First-principles data

We ran r²SCAN on trigonal Mo₃SiO₈ in P3m1 and found that its shear modulus is 161 GPa and its Young's modulus is 395 GPa.